Calculations on AlCu (P-6m2) (+1.6% biaxial strain in the (0001) plane) with SevenNet-l3i5 (machine-learned potential) yield a softest optical mode frequency at q = 0 (negative if unstable) of 172.8 cm-1.
Calculations on Li2Mg (No. 227) ((001) in-plane biaxial strain of +2%) with MEAM (force field) yield a softest optical mode frequency at q = 0 (negative if unstable) of -50.61 cm-1.
Calculations on a sheet of TlI (both in-plane lattice constants changed by +1%) with DFT-PBEsol yield a softest optical mode frequency at q = 0 (negative if unstable) of 20.54 cm-1.
With DFT-PBEsol, we obtain for MoNbC2 (No. 123) a softest optical mode frequency at q = 0 (negative if unstable) of 168.7 cm-1.
Calculations on ZnHgSe2 (No. 156) (-2% uniaxial strain parallel to [0001]) with SevenNet-l3i5 (machine-learned potential) yield a softest optical mode frequency at q = 0 (negative if unstable) of 32.85 cm-1.
With MACE-MPA-0 (machine-learned potential), we obtain for CuAgTi2 (No. 99) a softest optical mode frequency at q = 0 (negative if unstable) of 130.3 cm-1.
With DFT-PBEsol, we obtain for InTi (No. 123) a softest optical mode frequency at q = 0 (negative if unstable) of 172.6 cm-1.
With MACE-MPA-0 (machine-learned potential), we obtain for Au2NaLa3O6 (No. 12) a softest optical mode frequency at q = 0 (negative if unstable) of -56.14 cm-1.
Calculations on Ta2O5 (No. 65) (+2.25% (001) biaxial strain, out-of-plane dimension fixed) with PET-MAD-S 1.6 (machine-learned potential) yield a softest optical mode frequency at q = 0 (negative if unstable) of -108.6 cm-1.
With SevenNet-0+D3(BJ) (machine-learned potential), we obtain for 1T-HfSe2 (P-3m1) (-1.5% biaxial strain in the (0001) plane) a softest optical mode frequency at q = 0 (negative if unstable) of 105.8 cm-1.
Calculations on NaCsH2O2 (No. 6) with DFT-PBEsol yield a softest optical mode frequency at q = 0 (negative if unstable) of -213.6 cm-1.
Calculations on NaBiTi2O6 (P4mm) with MACE-MPA-0 (machine-learned potential) yield a softest optical mode frequency at q = 0 (negative if unstable) of 88.05 cm-1.
With DFT-PBEsol, we obtain for Zn2CaP2 (No. 164) a softest optical mode frequency at q = 0 (negative if unstable) of 90.89 cm-1.
With PET-MAD-S 1.6 (machine-learned potential), we obtain for wurtzite SiGe (+2% uniaxial strain parallel to [1-100]) a softest optical mode frequency at q = 0 (negative if unstable) of 80.96 cm-1.
With DFT-PBEsol, we obtain for Al2Ga2PAs3 (No. 115) a softest optical mode frequency at q = 0 (negative if unstable) of 70.44 cm-1.
With DFT-PBEsol, we obtain for CSiO4 (No. 187) a softest optical mode frequency at q = 0 (negative if unstable) of -287.2 cm-1, a one-third of the trace of the high-frequency dielectric tensor of 2.352, an isotropically averaged refractive index n(λ → ∞) of 1.534 and an extraordinary minus ordinary refractive index of 0.012.